Within r²SCAN, Rh₂Cd₅ in Pbam is found to have a formation enthalpy of -0.2 eV atom⁻¹.

Within r²SCAN+rVV10, C₁₀H₆Br₂Cl₂CuI₂N₂ in C2/c is found to have a magnetization of 0.029 T.

Within r²SCAN, La₃Pd₂In₉ in Immm is found to have an EFG tensor eigenvalue Vzz for Pd of 0.75 ×10²¹ V/m², an EFG asymmetry parameter η at the Pd site of 0.59, an absolute value of the nuclear quadrupole coupling constant of palladium of 12.0 MHz and a max. NQR freq. (Pd) of 3.38 MHz.

C13H13NOS in P21 was studied in r²SCAN+rVV10, where its EFG tensor eigenvalue Vzz for O equals -12.9 ×10²¹ V/m², its EFG asymmetry parameter η at the O site equals 0.38, its absolute value of the nuclear quadrupole coupling constant of oxygen equals 7.97 MHz, its max. NQR freq. (O) equals 2.33 MHz, its EFG tensor eigenvalue Vzz for N equals -7.82 ×10²¹ V/m² and its EFG asymmetry parameter η at the N site equals 0.03.